With r²SCAN, we obtain for Ga4CoSr (space group Pmma) a plasma frequency anisotropy ωp,mid/ωp,max along the principal axes of 0.90, an α_sol (flat surface) of 44 %, a visible light transmittance of a film 200 nm thick of 0.00 %, a −ε′/ε″ (555 nm) of 0.00, a power reflection coefficient at 555 nm of 56 % and a reflectivity difference ΔR between polarisations at λ = 555 nm of 10 points.
With r²SCAN, we obtain for AlLa3O (space group Pm-3m) a plasma frequency anisotropy ωp,mid/ωp,max along the principal axes of 1, an α_sol (flat surface) of 40 %, a visible light transmittance of a film 200 nm thick of 0.00 %, a −ε′/ε″ (555 nm) of 0.41, a power reflection coefficient at 555 nm of 59 % and a reflectivity difference ΔR between polarisations at λ = 555 nm of 0 points.
Calculations on ε-Fe2N-type divanadium carbide with r²SCAN yield a plasma frequency anisotropy ωp,mid/ωp,max along the principal axes of 0.80, an α_sol (flat surface) of 42 %, a visible light transmittance of a film 10 nm thick of 18 %, a −ε′/ε″ (633 nm) of 0.00, a power reflection coefficient at 633 nm of 58 % and a reflectivity difference ΔR between polarisations at λ = 633 nm of 2 points.
Calculations on L10 NiPt (space group P4/mmm) with r²SCAN yield a plasma frequency anisotropy ωp,mid/ωp,max along the principal axes of 1, an α_sol (flat surface) of 27 %, a visible light transmittance of a film 10 nm thick of 19 %, a −ε′/ε″ (300 nm) of 0.601, a power reflection coefficient at 300 nm of 54 % and a reflectivity difference ΔR between polarisations at λ = 300 nm of 2 points.
With r2SCAN+rVV10, we obtain for Fe2GeSi (space group P4/mmm) a plasma frequency anisotropy ωp,mid/ωp,max along the principal axes of 1, an α_sol (flat surface) of 48 %, a visible light transmittance of a film 10 nm thick of 22 %, a −ε′/ε″ (633 nm) of 0.00, a power reflection coefficient at 633 nm of 54 % and a reflectivity difference ΔR between polarisations at λ = 633 nm of 0 points.
With r²SCAN, we obtain for Sn4SbTe3 (space group R-3m) a plasma frequency anisotropy ωp,mid/ωp,max along the principal axes of 0.98, an α_sol (flat surface) of 30 %, a visible light transmittance of a film 10 nm thick of 11 %, a −ε′/ε″ (633 nm) of 0.77, a power reflection coefficient at 633 nm of 77 % and a reflectivity difference ΔR between polarisations at λ = 633 nm of 0 points.
With r²SCAN, we obtain for HfSe (space group P-6m2) (remark: only rough, in a semimetal) a plasma frequency anisotropy ωp,mid/ωp,max along the principal axes of 0.74.
With r2SCAN+rVV10, we obtain for HgY4Te3 (space group R-3m) a plasma frequency anisotropy ωp,mid/ωp,max along the principal axes of 0.86, an α_sol (flat surface) of 49 %, a visible light transmittance of a film 10 nm thick of 61 %, a −ε′/ε″ (633 nm) of 0.56, a power reflection coefficient at 633 nm of 49 % and a reflectivity difference ΔR between polarisations at λ = 633 nm of 0 points.
With r²SCAN, we obtain for Ta3InN4 (space group Pm-3m) a plasma frequency anisotropy ωp,mid/ωp,max along the principal axes of 1, an α_sol (flat surface) of 14 %, a visible light transmittance of a film 10 nm thick of 48 %, a −ε′/ε″ (800 nm) of 3.86, a power reflection coefficient at 800 nm of 92 % and a reflectivity difference ΔR between polarisations at λ = 800 nm of 0 points.
With r²SCAN, we obtain for Al2Pd2La (space group P4/nmm) a plasma frequency anisotropy ωp,mid/ωp,max along the principal axes of 1, an α_sol (flat surface) of 34 %, a visible light transmittance of a film 10 nm thick of 38 %, a −ε′/ε″ (633 nm) of 0.81, a power reflection coefficient at 633 nm of 66 % and a reflectivity difference ΔR between polarisations at λ = 633 nm of 6 points.
With r²SCAN, we obtain for ScPdZn (space group Cmcm) a plasma frequency anisotropy ωp,mid/ωp,max along the principal axes of 0.77, an α_sol (flat surface) of 39 %, a visible light transmittance of a film 10 nm thick of 41 %, a −ε′/ε″ (633 nm) of 0.51, a power reflection coefficient at 633 nm of 58 % and a reflectivity difference ΔR between polarisations at λ = 633 nm of 10 points.
Calculations on Ga3RuHo (space group Pm-3m) with r²SCAN yield a plasma frequency anisotropy ωp,mid/ωp,max along the principal axes of 1, an α_sol (flat surface) of 46 %, a visible light transmittance of a film 10 nm thick of 20 %, a −ε′/ε″ (300 nm) of 0.00, a power reflection coefficient at 300 nm of 48 % and a reflectivity difference ΔR between polarisations at λ = 300 nm of 0 points.
With r²SCAN, we obtain for Ga3PdPr (space group I-4m2) a plasma frequency anisotropy ωp,mid/ωp,max along the principal axes of 0.87, an α_sol (flat surface) of 43 %, a visible light transmittance of a film 10 nm thick of 28 %, a −ε′/ε″ (300 nm) of 0.19, a power reflection coefficient at 300 nm of 48 % and a reflectivity difference ΔR between polarisations at λ = 300 nm of 1 points.
With r²SCAN, we obtain for C16 NiZr2 a plasma frequency anisotropy ωp,mid/ωp,max along the principal axes of 1, an α_sol (flat surface) of 34 %, a visible light transmittance of a film 200 nm thick of 0.00 %, a −ε′/ε″ (555 nm) of 0.44, a power reflection coefficient at 555 nm of 62 % and a reflectivity difference ΔR between polarisations at λ = 555 nm of 11 points.
With r²SCAN, we obtain for Hf2CN (space group R-3m) a plasma frequency anisotropy ωp,mid/ωp,max along the principal axes of 1, an α_sol (flat surface) of 37 %, a visible light transmittance of a film 200 nm thick of 0.00 %, a −ε′/ε″ (555 nm) of 0.21, a power reflection coefficient at 555 nm of 31 % and a reflectivity difference ΔR between polarisations at λ = 555 nm of 3 points.
Calculations on YGe2 (space group Cmmm) with r²SCAN yield a plasma frequency anisotropy ωp,mid/ωp,max along the principal axes of 0.91, an α_sol (flat surface) of 39 %, a visible light transmittance of a film 10 nm thick of 23 %, a −ε′/ε″ (633 nm) of 0.30, a power reflection coefficient at 633 nm of 61 % and a reflectivity difference ΔR between polarisations at λ = 633 nm of 9 points.
With r2SCAN+rVV10, we obtain for Au3Sr2As (space group Imm2) a plasma frequency anisotropy ωp,mid/ωp,max along the principal axes of 0.83, an α_sol (flat surface) of 53 %, a visible light transmittance of a film 10 nm thick of 30 %, a −ε′/ε″ (1550 nm) of 0.30, a power reflection coefficient at 1550 nm of 48 % and a reflectivity difference ΔR between polarisations at λ = 1550 nm of 46 points.
With r²SCAN, we obtain for TaNi2Rh (space group I4/mmm) a plasma frequency anisotropy ωp,mid/ωp,max along the principal axes of 0.96, an α_sol (flat surface) of 43 %, a visible light transmittance of a film 10 nm thick of 12 %, a −ε′/ε″ (633 nm) of 0.00, a power reflection coefficient at 633 nm of 55 % and a reflectivity difference ΔR between polarisations at λ = 633 nm of 2 points.
Calculations on Co4Fe5 (space group I4/mmm) with r²SCAN yield a plasma frequency anisotropy ωp,mid/ωp,max along the principal axes of 1, an α_sol (flat surface) of 38 %, a visible light transmittance of a film 10 nm thick of 26 %, a −ε′/ε″ (250 nm) of 1.09, a power reflection coefficient at 250 nm of 62 % and a reflectivity difference ΔR between polarisations at λ = 250 nm of 1 points.
Calculations on Cu6Au5Si (space group Immm) with r²SCAN yield a plasma frequency anisotropy ωp,mid/ωp,max along the principal axes of 0.97, an α_sol (flat surface) of 25 %, a visible light transmittance of a film 10 nm thick of 37 %, a −ε′/ε″ (633 nm) of 1.37, a power reflection coefficient at 633 nm of 74 % and a reflectivity difference ΔR between polarisations at λ = 633 nm of 10 points.
With r²SCAN, we obtain for Ti4WC5 (space group I4/m) a plasma frequency anisotropy ωp,mid/ωp,max along the principal axes of 0.84, an α_sol (flat surface) of 49 %, a visible light transmittance of a film 200 nm thick of 0.00 %, a −ε′/ε″ (555 nm) of 0.00, a power reflection coefficient at 555 nm of 40 % and a reflectivity difference ΔR between polarisations at λ = 555 nm of 0 points.
Calculations on Ga3CuHf2 (space group Cm) with r²SCAN yield a plasma frequency anisotropy ωp,mid/ωp,max along the principal axes of 0.82, an α_sol (flat surface) of 47 %, a visible light transmittance of a film 10 nm thick of 25 %, a −ε′/ε″ (633 nm) of 0.00, a power reflection coefficient at 633 nm of 48 % and a reflectivity difference ΔR between polarisations at λ = 633 nm of 5 points.
With r²SCAN, we obtain for PrNdSb (space group I4/mmm) a plasma frequency anisotropy ωp,mid/ωp,max along the principal axes of 1, an α_sol (flat surface) of 53 %, a visible light transmittance of a film 200 nm thick of 0.00 %, a −ε′/ε″ (555 nm) of 0.00, a power reflection coefficient at 555 nm of 42 % and a reflectivity difference ΔR between polarisations at λ = 555 nm of 5 points.
With r²SCAN, we obtain for AlMnHo (space group Imma) a plasma frequency anisotropy ωp,mid/ωp,max along the principal axes of 0.95, an α_sol (flat surface) of 42 %, a visible light transmittance of a film 200 nm thick of 0.00 %, a −ε′/ε″ (555 nm) of 0.25, a power reflection coefficient at 555 nm of 52 % and a reflectivity difference ΔR between polarisations at λ = 555 nm of 8 points.
With r²SCAN, we obtain for Sc4SbTe3 (space group I4/mmm) a plasma frequency anisotropy ωp,mid/ωp,max along the principal axes of 1, an α_sol (flat surface) of 57 %, a visible light transmittance of a film 10 nm thick of 56 %, a −ε′/ε″ (633 nm) of 0.00, a power reflection coefficient at 633 nm of 26 % and a reflectivity difference ΔR between polarisations at λ = 633 nm of 0 points.
Calculations on MoHfGe (space group Pnma) with r²SCAN yield a plasma frequency anisotropy ωp,mid/ωp,max along the principal axes of 0.99, an α_sol (flat surface) of 46 %, a visible light transmittance of a film 10 nm thick of 20 %, a −ε′/ε″ (633 nm) of 0.00, a power reflection coefficient at 633 nm of 50 % and a reflectivity difference ΔR between polarisations at λ = 633 nm of 3 points.
Calculations on beryllium diboride (space group Cmcm) with r²SCAN yield a plasma frequency anisotropy ωp,mid/ωp,max along the principal axes of 0.69, an α_sol (flat surface) of 54 %, a visible light transmittance of a film 10 nm thick of 46 %, a −ε′/ε″ (633 nm) of 0.00, a power reflection coefficient at 633 nm of 37 % and a reflectivity difference ΔR between polarisations at λ = 633 nm of 21 points.
Calculations on FeMn4Ge (space group Cmmm) with r²SCAN yield a plasma frequency anisotropy ωp,mid/ωp,max along the principal axes of 0.94, an α_sol (flat surface) of 42 %, a visible light transmittance of a film 10 nm thick of 19 %, a −ε′/ε″ (633 nm) of 0.02, a power reflection coefficient at 633 nm of 60 % and a reflectivity difference ΔR between polarisations at λ = 633 nm of 4 points.
With r2SCAN+rVV10, we obtain for Sc7Ga2Te2 (space group Imm2) a plasma frequency anisotropy ωp,mid/ωp,max along the principal axes of 0.53, an α_sol (flat surface) of 52 %, a visible light transmittance of a film 10 nm thick of 32 %, a −ε′/ε″ (633 nm) of 0.00, a power reflection coefficient at 633 nm of 47 % and a reflectivity difference ΔR between polarisations at λ = 633 nm of 5 points.
With r²SCAN, we obtain for Fe3Ca8N8 (space group C2/m) (remark: only rough, in a semimetal) a plasma frequency anisotropy ωp,mid/ωp,max along the principal axes of 0.86.
Calculations on GaAuZr (space group P-6m2) with r²SCAN yield a plasma frequency anisotropy ωp,mid/ωp,max along the principal axes of 1, an α_sol (flat surface) of 48 %, a visible light transmittance of a film 10 nm thick of 16 %, a −ε′/ε″ (633 nm) of 0.00, a power reflection coefficient at 633 nm of 54 % and a reflectivity difference ΔR between polarisations at λ = 633 nm of 12 points.
Calculations on Ta2TiC3 (space group P-3m1) with r²SCAN yield a plasma frequency anisotropy ωp,mid/ωp,max along the principal axes of 0.97, an α_sol (flat surface) of 42 %, a visible light transmittance of a film 10 nm thick of 50 %, a −ε′/ε″ (633 nm) of 0.19, a power reflection coefficient at 633 nm of 43 % and a reflectivity difference ΔR between polarisations at λ = 633 nm of 2 points.